With LAK on r2SCAN geometries, we obtain for an O atom (bonded to 2 Ga and 1 Zn; 3.46 Å from the defect) at an O vacancy holding one H (charge +1; as H on metal; the missing O was bonded to 1 In and 2 Zn; nearest metals Zn at 1.8 Å, In at 2.2 Å, Zn at 2.9 Å, Ga at 3.1 Å and Ga at 3.2 Å) in InGaZnO4 in a low-density amorphous state at 5.24 g/cm³ (remark: such values missed their lab check; a learned potential made the glass) a quadrupole coupling C_Q of ¹⁷O of 5.63 MHz.